Simulation summary

rev-vdW-DF2 run on orthorhombic Cd3Sn5O8 [Fmm2, orthorhombic] finished: volume = 17.7 Å³ per atom
DFT (LDA) run on monoclinic As2Sb2SeTe5 [Cm, monoclinic] finished: volume = 28.2 Å³ per atom